1. amorphous InGaZnO4 (cooled at 270 K/ps), O atom (bonded to 2 In and 2 Ga; 3.32 Å from the defect) at an O vacancy (charge 0; the missing O was bonded to 2 In and 1 Zn; nearest metals Zn at 1.7 Å, In at 1.8 Å, In at 2.3 Å, Ga at 3.2 Å and Ga at 3.2 Å): LAK on r²SCAN geometries (remark: such values missed their lab check; a learned potential made the glass) ¹⁷O quadrupolar coupling constant C_Q 3.05 MHz